Calculated properties

r²SCAN gives MgAu3 (P6_3/mmc, #194) an Im ε_inter at ħω = 0.5 eV of 87, an Im ε_inter at ħω = 0.75 eV of 63, an Im ε_inter at ħω = 1 eV of 41, an Im ε_inter at ħω = 1.25 eV of 18, an Im ε_inter at ħω = 1.5 eV of 11 and an Im ε_inter at ħω = 2 eV of 5.6.
r2SCAN+rVV10 predicts that Ta2S8At (I422, #97) has an average Bader volume per Ta atom of 11.8 Å3, an average Bader volume per S atom of 23.9 Å3 and an average Bader volume per At atom of 44.0 Å3.
r²SCAN predicts that CoIr5 (Amm2, #38) has a bulk modulus of 341 GPa.
HSE gives Ba2SrOsO6 (I4/m, #87) a largest magnitude of the magnetisation integrated over one Os-centred atomic sphere of 0.90 μB and a largest magnitude of the magnetisation integrated over one O-centred atomic sphere of 0.12 μB.
r²SCAN gives ScHfNi2Al4 (Amm2, #38) an elastic constant C11 of 195 GPa, an elastic constant C12 of 114 GPa, an elastic constant C13 of 73.3 GPa, an elastic constant C22 of 242 GPa, an elastic constant C23 of 56.9 GPa and an elastic constant C33 of 250 GPa.
r²SCAN predicts that ilmenite-type zinc metasilicate (R-3, #148) has an average Bader volume per Zn atom of 8.7 Å3, an average Bader volume per Si atom of 2.5 Å3 and an average Bader volume per O atom of 11.2 Å3.
r²SCAN gives Gd2IrO6 (P2_12_12_1, #19) a mean net atomic charge of Gd from Bader analysis of 2.22 e, a mean net atomic charge of Ir from Bader analysis of 2.28 e and a mean net atomic charge of O from Bader analysis of -1.12 e.
r²SCAN gives CaTiSiO5 (C2/c) a linear pressure coefficient of E_g of 23.7 meV/GPa, a calculated band-gap deformation potential dE_g/d ln V of -3.11 eV, a calculated V(∂E_g^dir/∂V) of -2.26 eV and a bulk modulus −V(∂P/∂V) of 132 GPa. In the lab, it shows a bulk modulus of 131.4 GPa (titanite A2/a, isothermal, high-pressure A2/a phase, fit to data above 3.6 GPa, K' fixed at 4, high-pressure X-ray diffraction).
r2SCAN+rVV10 gives bismuthyl nitrate (Pcca, #54) a bulk modulus divided by modulus of rigidity of 2.00, a longitudinal elastic wave velocity (v_l) of 4.10 km s⁻¹, a shear-wave speed c_s of 2.24 km s⁻¹, a v_m of 2.50 km s⁻¹, a Debye temperature of 324 K and a κ_ph,min of 0.90 W/mK.
r²SCAN predicts that LaCuGaGe2 (I-4m2, #119) has an Im ε_inter at ħω = 3 eV of 18 and an Im ε_inter at ħω = 5 eV of 9.9.
r²SCAN predicts that Sr2Zn3Ge (Pmm2) has a shear modulus G of 28.3 GPa, a Young's modulus of elasticity of 70.2 GPa, a lateral contraction ratio ν of 0.24, a density ρ of 4.91 g cm⁻³, a bulk modulus −V(∂P/∂V) of 43.8 GPa and an elastic anisotropy (universal index) of 0.23.
r²SCAN gives Y4Pd12P (Im-3m, #229) an optical absorption per unit volume of a small spherical particle in water between 400 and 700 nm of 13 μm²/μm³ and an optical absorption per unit volume of a small spherical particle in water between 700 and 1350 nm of 5.3 μm²/μm³.
r²SCAN predicts that Hf4ZnSnC2 (P-6m2) has an Im ε_inter at ħω = 3 eV of 10 and an Im ε_inter at ħω = 5 eV of 8.9.
r2SCAN+rVV10 predicts that Y6GeTe3S2 (C2/m, #12) has an Im ε_inter at ħω = 3 eV of 6.6 and an Im ε_inter at ħω = 5 eV of 8.1.
r2SCAN+U+rVV10 predicts that PbInVCl6 (P312) has a main component V_zz of the EFG tensor at V of 7.26 ×10²¹ V/m², a (V_xx − V_yy)/V_zz at the V site of 0.00, a magnitude of C_Q(V) of 9.12 MHz, a highest V NQR frequency of 1.96 MHz, a main component V_zz of the EFG tensor at Cl of -8.06 ×10²¹ V/m² and a (V_xx − V_yy)/V_zz at the Cl site of 0.87.
r²SCAN gives NaLi3(NH2)4 (I-4) an E(VB) − E(VB−1) of 0.03 eV.
r2SCAN+rVV10 gives In2SnSb3 (Cc, #9) a centre of gravity of the occupied Sn 5p states with respect to the Fermi energy of -3.89 eV, an electron occupation of the 5s subshell per antimony atom of 1.5, a centre of gravity of the occupied Sb 5s states with respect to the Fermi energy of -10.02 eV, an electron occupation of the 5p subshell per antimony atom of 3.4 and a centre of gravity of the occupied Sb 5p states with respect to the Fermi energy of -3.33 eV.
r2SCAN+U predicts that MnCrO4 (Cmcm) has a depth of the opposite-spin VBM below the overall VBM of 1.92 eV and an energy of the other spin channel's band edge above the conduction band minimum of 0.57 eV.
r2SCAN+U predicts that Sr2Cu2CoAlO7 (Ima2, #46) has a main component V_zz of the EFG tensor at Sr of -8.78 ×10²¹ V/m², a (V_xx − V_yy)/V_zz at the Sr site of 0.61, a magnitude of C_Q(Sr) of 64.7 MHz, a highest Sr NQR frequency of 10.5 MHz, a main component V_zz of the EFG tensor at Cu of -9.15 ×10²¹ V/m² and a (V_xx − V_yy)/V_zz at the Cu site of 0.04.
r²SCAN predicts that yttrium(III) nitride (P6_3/mmc, #194) has a r2SCAN E_g w/o SOC of 1.11 eV. Experimentally, YN (Fm-3m) has a band gap of 1.5 eV.
r2SCAN+rVV10 predicts that SrSb2 (Pnma, #62) has an optical dielectric constant (real part, 633 nm) of 13 and an optical dielectric constant (imaginary part, 633 nm) of 18.
r²SCAN gives ZrCu7Ga5 (Imm2, #44) a reflectivity at 450 nm of 54 %, a reflectivity at 550 nm of 55 %, a reflectivity at 633 nm of 61 % and a reflectivity at 650 nm of 61 %.
r2SCAN+rVV10 predicts that PTeCl9 (Ima2) has a conduction-band effective mass along c of 2.4 m_0, an effective electron mass in the a direction of 5.0 m_0 and a conduction-band effective mass along b of 11 m_0.
r2SCAN+rVV10 predicts that C16H14S4 (P2_1/c, #14) has an enthalpy of formation of 0.03 eV atom⁻¹.